A neutral I-on-Zn antisite in ZnSbI (space group Cmcm) (30-atom cell, from the pure elements) was studied in rVV10, where its formation energy equals 1.36 eV.
Within r²SCAN+D3(BJ)-ATM, a neutral Au-on-In antisite (site 5 of 6) in AgIn6Au5Sn3 (space group P1) (30-atom cell, from the pure elements) (remark: doubtful: it includes the strain energy of another functional's geometry) is found to have a formation energy of 0.69 eV.
Within OFR2, a neutral As-on-In antisite in InAl3As4 (space group I212121) (32-atom cell, from the pure elements) (remark: doubtful: it includes the strain energy of another functional's geometry) is found to have a formation energy of 1.91 eV.
Within PET-OMat-S (machine-learned potential), a neutral Fe-on-Ni antisite in Mn3Fe3PtNi (space group P4mm) (32-atom cell, from the pure elements) is found to have a formation energy of 0.14 eV.
The Hᵢ⁰ defect in BaIrGa₂ (space group P6₃/mmc) (32-atom supercell, elemental reference states) was studied in hybrid DFT (HSE06) (remark: doubtful: it includes the strain energy of another functional's geometry), where its formation energy equals -0.62 eV.
The Bᵢ⁰ defect in Ag₆Cu₅Al (space group Amm2) (36-atom supercell, elemental reference states) was studied in r²SCAN+D4, where its formation energy equals 1.31 eV.
Within r²SCAN+SOC, the Pd(Si)⁰ defect in BaPdGeSi₂ (space group I4mm) (45-atom supercell, elemental reference states) is found to have a formation energy of -0.09 eV.
The v(Ca)⁰ defect in calcium molybdate (CaMoO₄) (space group I4₁/amd) (48-atom supercell, elemental reference states) was studied in DFT (r2SCAN), where its formation energy equals 12.57 eV.
Within hybrid DFT (HSE06), the v(Sr)⁰ defect in Sr₂RuGaN (space group P4/mmm) (30-atom supercell, elemental reference states) (remark: doubtful: it includes the strain energy of another functional's geometry) is found to have a formation energy of 0.55 eV.
Within DFT-PBEsol, the v(Hf)⁰ defect in HfNbZn₂ (space group P4/mmm) (32-atom supercell, elemental reference states) is found to have a formation energy of 2.64 eV.
The v(Mo)⁰ defect (site 3 of 5) in Mo₁₂PtSi₃ (space group Pmmm) (32-atom supercell, elemental reference states) was studied in PET-MAD-S 1.6 (machine-learned potential), where its formation energy equals 2.48 eV.
The Ni(Sn)⁰ defect (site 2 of 2) in Ni₃Ag₃Sn₂ (space group Pmm2) (32-atom supercell, elemental reference states) was studied in r²SCAN+rVV10, where its formation energy equals 1.08 eV.
Within BEEF-vdW, the Ti(Hf)⁰ defect (site 1 of 3) in Hf₃Ti₅Si₈ (space group Pm) (32-atom supercell, elemental reference states) (remark: doubtful: it includes the strain energy of another functional's geometry) is found to have a formation energy of 0.08 eV.
The v(Ti)⁰ defect (6-fold site) in Ti₆AuAs₂ (space group P31m) (27-atom supercell, elemental reference states) was studied in r²SCAN+SOC (remark: doubtful: it includes the strain energy of another functional's geometry), where its formation energy equals 1.67 eV.
Within DFT (r2SCAN), the v(C)⁰ defect (site 3 of 6) in Si₂C₃ (space group Cm) (50-atom supercell, Si-rich conditions) is found to have a formation energy of 4.10 eV.
Within DFT-PBEsol, a neutral Bi vacancy (site 1 of 2) in Bi3InS6 (space group Cmc21) (40-atom cell, from the pure elements) is found to have a formation energy of 3.75 eV.
Within PET-OMat-S (machine-learned potential), the v(Sn)⁰ defect in Sr₆SiSn₂ (space group P31m) (27-atom supercell, elemental reference states) is found to have a formation energy of 2.20 eV.
Within PET-OMat-S (machine-learned potential), the v(B)⁰ defect in Ag₂SbBS₄ (space group Pmn2₁) (32-atom supercell, elemental reference states) is found to have a formation energy of 1.69 eV.
Within DFT (r2SCAN), the Scᵢ⁰ defect in Sc₄SbTe₃ (space group I4/mmm) (32-atom supercell, elemental reference states) (remark: doubtful: it includes the strain energy of another functional's geometry) is found to have a formation energy of 4.23 eV.
Within AM05, a neutral Ni vacancy in Ni4AuIn (space group F-43m) (24-atom cell, from the pure elements) (remark: doubtful: it includes the strain energy of another functional's geometry) is found to have a formation energy of 0.96 eV.
The v(Si)⁰ defect (site 1 of 3) in Ta₂TiSi₃C₆ (space group P3m1) (36-atom supercell, elemental reference states) was studied in r²SCAN+D3(BJ), where its formation energy equals 6.04 eV.
The v(Ir)⁰ defect in Sr₂IrN₂ (space group I4/mmm) (25-atom supercell, elemental reference states) was studied in vdW-DF2 (remark: doubtful: it includes the strain energy of another functional's geometry), where its formation energy equals 1.87 eV.
A neutral Co-on-Zr antisite (14-fold site) in Zr6CoSe2 (space group P31m) (27-atom cell, from the pure elements) was studied in hybrid DFT (HSE06) (remark: doubtful: it includes the strain energy of another functional's geometry), where its formation energy equals 0.25 eV.
The v(Hf)⁰ defect in HfZr₃Sb₂P₂ (space group P3m1) (32-atom supercell, elemental reference states) was studied in DFT (r2SCAN), where its formation energy equals 3.30 eV.